Calculated properties

Compound, Space group, System, Functional, Remark, Result
HfO2, "Pca21, no. 29", "O_{i} defect, charge +1, spin 1/2, about C1 symmetry, nucleus: O with 1 O at 1.32 Å and 2 Hf at 2.14 to 2.19 Å, part of the defect and with the most spin", HSE06, this charge is never the stable one; the electron may be partly the host's own, isotropic ¹⁷O HFCC -44.3 MHz; ¹⁷O anisotropic hfi parameter (A∥ − a)/2 -89.9 MHz; integrated spin magnetization in the atom's Voronoi volume 0.493 electrons; site-projected net spin of s character (PAW sphere) 0.008 electrons; integrated p spin density inside the atomic PAW sphere 0.428 electrons
OZn, -, "N_{O}–Cu_{Zn} pair, charge +2, spin 1, about Cs symmetry, nucleus: O with 4 Zn at 1.92 to 2.02 Å, 3.93 Å from the atom with the most spin", r2SCAN on HSE06 geometries, "rough, as it's sensitive to the k-mesh; in a test radical the isotropic part was over 25% off the all-electron value", isotropic ¹⁷O HFCC -2.08 MHz; ¹⁷O anisotropic hfi parameter (A∥ − a)/2 -0.29 MHz
anatase O2Ti, "I41/amd, no. 141", "Cu_{Ti} defect, charge 0, spin 3/2, about C2v symmetry, nucleus: O with 2 Ti at 1.92 Å and 1 Cu at 1.97 Å, 1.97 Å from the atom with the most spin", r2SCAN on HSE06 geometries, "a lower, rearranged state exists; in a test radical the isotropic part was over 25% off the all-electron value", isotropic ¹⁷O HFCC -20.1 MHz; ¹⁷O anisotropic hfi parameter (A∥ − a)/2 -10.9 MHz
GaInO4Zn, "P2/m, no. 10", "N_{O}–Li_{Zn} pair, Ga and Zn ordered in rows, charge +3, spin 1/2, on the O site with 2 Ga and 2 Zn at a mean 1.99 Å, about C1 symmetry, nucleus: O with 1 N at 1.32 Å and 2 In at 2.22 to 2.46 Å, 1.32 Å from the atom with the most spin", HSE06, -, isotropic ¹⁷O HFCC -22.1 MHz; ¹⁷O anisotropic hfi parameter (A∥ − a)/2 -35.3 MHz; oxygen-17 quadrupole coupling constant (QCC) -11.1 MHz; ηQ 0.33; integrated spin magnetization in the atom's Voronoi volume 0.193 electrons; site-projected net spin of s character (PAW sphere) 0.003 electrons
alpha-quartz O2Si, "P3221, no. 154", "Ge_{Si}–As_{Si} pair, charge 0, spin 1/2, about C1 symmetry, nucleus: O with 1 Si at 1.63 Å and 1 As at 1.73 Å, 1.73 Å from the atom with the most spin", DD-PBE0 on HSE06 geometries, this charge is never the stable one, isotropic ¹⁷O HFCC -23.1 MHz; ¹⁷O anisotropic hfi parameter (A∥ − a)/2 -5.27 MHz; oxygen-17 quadrupole coupling constant (QCC) -8.00 MHz; integrated spin magnetization in the atom's Voronoi volume 0.025 electrons
alpha-Al2O3, R-3c, "vacancy of Al, charge +3, spin 2, about C1 symmetry, nucleus: O with 4 Al at 1.88 to 2.03 Å, 2.47 Å from the atom with the most spin", PBEsol on HSE06 geometries, "a lower, rearranged state exists; the state is in doubt; the ground state is unsure", isotropic ¹⁷O HFCC -3.60 MHz; ¹⁷O anisotropic hfi parameter (A∥ − a)/2 -7.42 MHz; oxygen-17 quadrupole coupling constant (QCC) -1.45 MHz; integrated spin magnetization in the atom's Voronoi volume 0.183 electrons
HfO4Zr, "Pc, no. 7", "C_{O} defect, polar orthorhombic phase, Hf and Zr in alternate (001) planes, charge -1, spin 1/2, on the O site with 2 Hf and 2 Zr at a mean 2.19 Å, about C1 symmetry, nucleus: O with 2 Zr at 2.13 to 2.25 Å and 2 Hf at 2.15 to 2.27 Å, 2.53 Å from the atom with the most spin", HSE06, this charge is never the stable one, isotropic ¹⁷O HFCC -33.3 MHz; ¹⁷O anisotropic hfi parameter (A∥ − a)/2 -10.3 MHz; oxygen-17 quadrupole coupling constant (QCC) -1.19 MHz; ηQ 0.86; integrated spin magnetization in the atom's Voronoi volume 0.066 electrons; site-projected net spin of s character (PAW sphere) 0.004 electrons
monoclinic O2Zr, -, "V_{Zr}–V_{O} pair, charge -3, spin 1/2, on the O site with 3 Zr at a mean 2.09 Å, about C1 symmetry, nucleus: O with 2 Zr at 1.94 to 1.95 Å, 3.66 Å from the atom with the most spin", PBEsol on HSE06 geometries, -, isotropic ¹⁷O HFCC -4.83 MHz; ¹⁷O anisotropic hfi parameter (A∥ − a)/2 -0.91 MHz; oxygen-17 quadrupole coupling constant (QCC) 1.19 MHz; integrated spin magnetization in the atom's Voronoi volume 0.022 electrons
zircon-type HfO4Si, -, "V_{Si} defect, charge -2, spin 1, about C2 symmetry, nucleus: O with 1 Si at 1.62 Å and 2 Hf at 2.25 to 2.27 Å, 2.22 Å from the atom with the most spin, mean of 2 alike", HSE06, this charge is never the stable one, isotropic ¹⁷O HFCC -39.5 MHz; ¹⁷O anisotropic hfi parameter (A∥ − a)/2 -6.85 MHz; oxygen-17 quadrupole coupling constant (QCC) -3.92 MHz; ηQ 0.87; integrated spin magnetization in the atom's Voronoi volume 0.082 electrons; site-projected net spin of s character (PAW sphere) 0.010 electrons
sinoite (N2OSi2), -, "V_{Si}–O_{N} pair, charge 0, spin 1/2, about C1 symmetry, nucleus: O with 2 Si at 1.63 Å, part of the defect, 3.92 Å from the atom with the most spin", PBEsol on HSE06 geometries, -, isotropic ¹⁷O HFCC -0.16 MHz; ¹⁷O anisotropic hfi parameter (A∥ − a)/2 -0.14 MHz; oxygen-17 quadrupole coupling constant (QCC) -4.65 MHz; integrated spin magnetization in the atom's Voronoi volume 0.000 electrons
hexagonal La2O3, "P-3m1, no. 164", "H_{i}–V_{O} pair, charge -2, spin 3/2, on the O site with 4 La at a mean 2.39 Å, about C3v symmetry, nucleus: O with 4 La at 2.31 to 2.46 Å, 2.41 Å from the atom with the most spin, mean of 3 alike", DD-PBE0 on HSE06 geometries, the ground state is unsure, isotropic ¹⁷O HFCC -1.08 MHz; ¹⁷O anisotropic hfi parameter (A∥ − a)/2 1.20 MHz; integrated spin magnetization in the atom's Voronoi volume 0.141 electrons
beta-Ga2O3, C2/m, "vacancy of O, charge +1, spin 1/2, on the O site with 3 Ga at a mean 1.91 Å, about Cs symmetry, nucleus: O with 3 Ga at 1.84 to 1.96 Å, 3.55 Å from the atom with the most spin, mean of 2 alike", r2SCAN on HSE06 geometries, this charge is never the stable one; in a test radical the isotropic part was over 25% off the all-electron value, isotropic ¹⁷O HFCC -11.7 MHz; ¹⁷O anisotropic hfi parameter (A∥ − a)/2 -2.02 MHz